DFT results

Formula	Symmetry	Functional	Static dielectric constant κ
CsBeBrCl2	Cc	r2SCAN	5.2